Computed values

Compound & Case & Functional & Remark & Change in the same atom's W 4f binding energy on introducing the defect [eV] \\
\hline
HfO$_{2}$ (amorphous) on WS$_{2}$ (monolayer) & W atom (bonded to 5 S at 2.37 to 2.41 Å; 2.4 Å from the defect's centre; 3.0 Å into the monolayer WS2 from the other interface) at an S vacancy (charge -1; spin moment 1 μB; 1.5 Å into the monolayer WS2 from the interface) in a stack & PBEsol ΔSCF on HSE06+D3(BJ) geometries & atoms' shifts narrowly missed their lab check; one small model of the interface; the mean of any spin-split line & -0.80 \\